DFT results

α-quartz silicon dioxide, B_Si–v_O, charge 0, spin 1/2, about C1 symmetry, nucleus: O with 1 B at 1.37 Å and 1 Si at 1.62 Å, 4.02 Å from the atom with the most spin by PBEsol on HSE06 geometries -> a_iso(¹⁷O) -4.57 MHz, anisotropic part b of the ¹⁷O hyperfine interaction (A∥ = a_iso + 2b) -0.63 MHz, ¹⁷O quadrupole coupling constant -5.57 MHz, local spin population from Voronoi analysis 0.009 electrons
beta-gallia, point defect Ni_Ga, charge 0, spin 1/2, on the Ga site with 6 O at a mean 2.00 Å, about C1 symmetry, nucleus: O with 2 Ga at 1.81 to 1.90 Å and 1 Ni at 2.03 Å, 2.03 Å from the atom with the most spin by HSE06 hybrid DFT -> a_iso(¹⁷O) -65.1 MHz, anisotropic part b of the ¹⁷O hyperfine interaction (A∥ = a_iso + 2b) -16.0 MHz, ¹⁷O quadrupole coupling constant 5.15 MHz, nuclear quadrupole coupling asymmetry η 0.54, local spin population from Voronoi analysis 0.092 electrons, Ns↑ − Ns↓ in the atom's PAW sphere 0.008 electrons
monoclinic hafnium dioxide, point defect Cr_Hf, charge -2, spin 2, about C1 symmetry, nucleus: O with 3 Hf at 2.06 to 2.15 Å, 2.71 Å from the atom with the most spin by PBEsol on HSE06 geometries -> a_iso(¹⁷O) -5.62 MHz, anisotropic part b of the ¹⁷O hyperfine interaction (A∥ = a_iso + 2b) -0.76 MHz, local spin population from Voronoi analysis 0.028 electrons
ZnO (zinc(II) oxide), Cu_Zn–v_Zn, charge 0, spin 3/2, about C1 symmetry, nucleus: O with 1 Cu at 1.90 Å and 3 Zn at 2.01 to 2.02 Å, 1.9 Å from the atom with the most spin, mean of 2 alike by r2SCAN on HSE06 geometries (remark: another electronic state than HSE06's; sensitive to the k-mesh; in a test radical the isotropic part was over 25% off the all-electron value) -> a_iso(¹⁷O) -17.9 MHz, anisotropic part b of the ¹⁷O hyperfine interaction (A∥ = a_iso + 2b) -10.0 MHz
α-aluminium oxide, C_Al–v_Al, charge -1, spin 1/2, about C1 symmetry, nucleus: O with 3 Al at 1.87 to 1.94 Å, with the most spin by DD-PBE0 on HSE06 geometries -> a_iso(¹⁷O) -58.6 MHz, anisotropic part b of the ¹⁷O hyperfine interaction (A∥ = a_iso + 2b) -127 MHz, ¹⁷O quadrupole coupling constant -14.0 MHz, local spin population from Voronoi analysis 0.825 electrons
anatase TiO2 (I41/amd), Ge on Ti's site, charge +1, spin 1/2, about Cs symmetry, nucleus: O with 3 Ti at 1.92 to 2.00 Å, 2.72 Å from the atom with the most spin, mean of 2 alike by DD-PBE0 on HSE06 geometries -> a_iso(¹⁷O) -7.81 MHz, anisotropic part b of the ¹⁷O hyperfine interaction (A∥ = a_iso + 2b) -7.60 MHz, ¹⁷O quadrupole coupling constant -1.10 MHz, local spin population from Voronoi analysis 0.044 electrons
monoclinic ZrO2 (P21/c), Cu on Zr's site, charge +2, spin 3/2, about C1 symmetry, nucleus: O with 1 Cu at 1.84 Å and 2 Zr at 2.36 to 2.42 Å, with the most spin by DD-PBE0 on HSE06 geometries (remark: a lower, rearranged state exists; the ground state is unsure) -> a_iso(¹⁷O) -19.2 MHz, anisotropic part b of the ¹⁷O hyperfine interaction (A∥ = a_iso + 2b) -41.8 MHz, ¹⁷O quadrupole coupling constant -12.3 MHz, local spin population from Voronoi analysis 0.888 electrons
InGaZnO₄ (indium gallium zinc oxide) (P2/m), Li_Zn–Hᵢ, Ga and Zn ordered in rows, charge +1, spin 1/2, about C1 symmetry, nucleus: O with 2 Ga at 1.91 to 2.11 Å and 2 Zn at 1.97 to 2.02 Å, 2.65 Å from the atom with the most spin by PBEsol on HSE06 geometries -> a_iso(¹⁷O) -0.92 MHz, anisotropic part b of the ¹⁷O hyperfine interaction (A∥ = a_iso + 2b) -8.38 MHz, ¹⁷O quadrupole coupling constant -1.97 MHz, local spin population from Voronoi analysis 0.049 electrons
MgO (magnesia), point defect v_Mg, charge +1, spin 3/2, about C2v symmetry, nucleus: O with 5 Mg at 2.12 to 2.23 Å, 2.97 Å from the atom with the most spin by HSE06 hybrid DFT (remark: HSE06, which gave the structure, may spread the hole too far) -> a_iso(¹⁷O) -15.1 MHz, anisotropic part b of the ¹⁷O hyperfine interaction (A∥ = a_iso + 2b) -35.7 MHz, ¹⁷O quadrupole coupling constant -13.4 MHz, nuclear quadrupole coupling asymmetry η 0.05, local spin population from Voronoi analysis 0.728 electrons, Ns↑ − Ns↓ in the atom's PAW sphere 0.011 electrons
cubic yttrium(III) oxide (Ia-3), v_O–v_O, charge +1, spin 1/2, about C2 symmetry, nucleus: O with 4 Y at 2.24 to 2.32 Å, 4.5 Å from the atom with the most spin, mean of 2 alike by HSE06 hybrid DFT -> a_iso(¹⁷O) -6.68 MHz, anisotropic part b of the ¹⁷O hyperfine interaction (A∥ = a_iso + 2b) -1.65 MHz, ¹⁷O quadrupole coupling constant -0.59 MHz, nuclear quadrupole coupling asymmetry η 0.86, local spin population from Voronoi analysis 0.026 electrons, Ns↑ − Ns↓ in the atom's PAW sphere 0.001 electrons
HfZrO₄ (hafnium zirconate) (Pc), point defect Oᵢ, polar orthorhombic phase, Hf and Zr in alternate (001) planes, charge -1, spin 1/2, about C1 symmetry, nucleus: O with 2 Hf at 2.06 to 2.15 Å and 1 Zr at 2.09 Å, 2.51 Å from the atom with the most spin by PBEsol on HSE06 geometries (remark: this charge is never the stable one) -> a_iso(¹⁷O) -3.88 MHz, anisotropic part b of the ¹⁷O hyperfine interaction (A∥ = a_iso + 2b) -6.01 MHz, ¹⁷O quadrupole coupling constant 1.45 MHz, local spin population from Voronoi analysis 0.036 electrons
bixbyite indium sesquioxide (Ia-3), point defect Nᵢ, charge 0, spin 1/2, about C1 symmetry, nucleus: O with 4 In at 2.14 to 2.25 Å, 2.78 Å from the atom with the most spin by PBEsol on HSE06 geometries -> a_iso(¹⁷O) -8.16 MHz, anisotropic part b of the ¹⁷O hyperfine interaction (A∥ = a_iso + 2b) -4.09 MHz, ¹⁷O quadrupole coupling constant 2.11 MHz, local spin population from Voronoi analysis 0.025 electrons
HfSiO4 (I41/amd), vacancy of O, charge -3, spin 1/2, about Cs symmetry, nucleus: O with 1 Si at 1.62 Å and 2 Hf at 2.16 to 2.17 Å, 3.69 Å from the atom with the most spin, mean of 2 alike by PBEsol on HSE06 geometries (remark: the state is in doubt) -> a_iso(¹⁷O) -17.0 MHz, anisotropic part b of the ¹⁷O hyperfine interaction (A∥ = a_iso + 2b) -2.49 MHz, ¹⁷O quadrupole coupling constant -2.47 MHz, local spin population from Voronoi analysis 0.041 electrons
β-Si3N4 (P63/m), vacancy of Si next to interstitial O, charge +3, spin 1/2, about C1 symmetry, nucleus: O with 2 N at 1.37 to 1.41 Å, part of the defect, 1.37 Å from the atom with the most spin by r2SCAN on HSE06 geometries (remark: in a test radical the isotropic part was over 25% off the all-electron value) -> a_iso(¹⁷O) -7.04 MHz, anisotropic part b of the ¹⁷O hyperfine interaction (A∥ = a_iso + 2b) -13.2 MHz